Formula, Case, Theory, Remark, Solution energy with respect to elemental bulk P [eV], "Solution energy at the saddle point of the lowest-barrier hop, relative to bulk P [eV]"
an extra P atom in amorphous Ni50Ta50, "relaxed from the largest voids, mean over sites", DFT-r2SCAN, not checked against measurements; a learned potential made the glass, -1.56, -0.33